Formula, Space group, Case, Theory, Remark, Result
ZB gallium(III) arsenide, -, "Si_Ga–O_As pair, charge 0, Cs symmetry, local vibrational mode: the 2nd highest of 4, an asymmetric As-Si-As stretch", r2SCAN, -, harmonic vibrational frequency shift on substituting ³⁰Si for the defect's ²⁸Si -11.3 cm-1; harmonic ¹⁶O → ¹⁸O isotope shift for the defect O atom -0.8 cm-1
hexagonal La2O3, P-3m1, "Si on La's site next to Si on La's site, charge 0, C1 but nearly Cs symmetry, local vibrational mode: the 4th highest of 6", r2SCAN, "its lab check passed, but had no case like this", "Δω_harm (²⁸Si → ³⁰Si, both defect Si atoms) -5.1 cm-1"
rocksalt magnesia, -, "Va_Mg–B_Mg pair, charge -1, Cs symmetry, local vibrational mode: the 2nd highest of 4", r2SCAN, "its lab check passed, but had no case like this", ¹¹B→¹⁰B isotope shift of the harmonic frequency for the defect's B atom 33.4 cm-1
cubic carbon (C), "Fd3̄m, no. 227", "Si_C–N_C pair, charge -1, Cs symmetry, local vibrational mode: the 2nd highest of 2", r2SCAN, -, change in harmonic vibrational frequency on ¹⁵N labelling of the ¹⁴N atom of the defect -14.8 cm-1; harmonic vibrational frequency shift on substituting ³⁰Si for the defect's ²⁸Si -2.3 cm-1
wurtzite gallium(III) nitride, -, "B_Ga–As_N pair, charge +1, Cs symmetry, local vibrational mode: the 7th highest of 7, in a phonon gap", r2SCAN, "its lab check passed, but had no case like this", ¹¹B→¹⁰B isotope shift of the harmonic frequency for the defect's B atom 3.8 cm-1; harmonic ¹⁴N → ¹⁵N isotope shift for an N atom 1.58 Å from the defect B atom -3.7 cm-1
wurtzite aluminum nitride, -, "Si_Al–Hf_Al pair, charge 0, C1 symmetry, local vibrational mode: the only one, mostly of atoms other than the defect's Si, in a phonon gap", r2SCAN, "its lab check passed, but had no case like this", harmonic vibrational frequency shift on substituting ³⁰Si for the defect's ²⁸Si -1.4 cm-1
wurtzite ZnO, P63mc, "Li on Zn's site next to Si on Zn's site, charge +1, Cs symmetry, local vibrational mode: the 8th highest of 8 found about its light atoms, in a phonon gap", r2SCAN, "its lab check passed, but had no case like this; further local modes may be missing", harmonic vibrational frequency shift on substituting ³⁰Si for the defect's ²⁸Si -0.2 cm-1; harmonic isotope shift for ⁷Li → ⁶Li substitution at the defect Li site 1.4 cm-1
zincblende gallium antimonide, "F4̄3m, no. 216", "Te_Sb–Si_Sb pair, charge 0, Cs symmetry, local vibrational mode: the 2nd highest of 3", r2SCAN, -, harmonic vibrational frequency shift on substituting ³⁰Si for the defect's ²⁸Si -9.7 cm-1
zinc-blende SiGe, F-43m, "Sb on Si's site next to interstitial F, an ordered alloy, charge 0, Cs symmetry, local vibrational mode: the highest of 5 found about its light atoms, mostly of atoms other than the defect's F", r2SCAN, "the defect has a further local mode, which wasn't calculated", harmonic frequency shift on substituting ³⁰Si for ²⁸Si at a neighboring site 1.84 Å from the defect F atom -5.4 cm-1
alpha-Al2O3, R-3c, "C on Al's site next to C on Al's site, charge -2, Ci symmetry, local vibrational mode: the 3rd highest of 5, shared by the defect's C and C", r2SCAN, "its lab check passed, but had no case like this", ¹²C→¹³C isotope shift of the harmonic frequency with both defect C atoms substituted -34.1 cm-1
bixbyite yttria, -, "Va_O–Si_Y pair, charge +3, C1 symmetry, local vibrational mode: the 3rd highest of 4, mainly a stretch of O-Si", r2SCAN, "its lab check passed, but had no case like this", harmonic vibrational frequency shift on substituting ³⁰Si for the defect's ²⁸Si -6.6 cm-1; Δω_harm (¹⁶O → ¹⁸O at an O site 1.69 Å from the defect Si) -30.3 cm-1
3C-SiC, F-43m, "Al on Si's site next to interstitial H, 3C polytype, charge 0, Cs symmetry, local vibrational mode: the highest of 3, mainly a stretch of C-H", r2SCAN, "rough, as the stretch pulls hard on its neighbours", "Δω_harm (H→D at the defect) -755.0 cm-1; harmonic frequency ratio r = ω(H)/ω(D) for deuterium substitution of the defect's hydrogen 1.362; Δν_harm (¹²C→¹³C, one C at 1.10 Å from defect H) -8.0 cm-1"